Formula & Symmetry & Method & D(E) averaged from about 0.4 eV below to about 0.4 eV above E$_{F}$ [states/eV per atom] \\
\hline
Sr$_{2}$Mg$_{2}$HfScPt$_{4}$ & C222, no. 21 & LAK & 0.511 \\